1. Hf3Os4Ga2 [I4/mmm], reaction: uptake_O2: the RPA on a reaction (on r2SCAN's orbitals) energy released by reactive uptake of O2 in the random-phase approximation 9.89 eV per molecule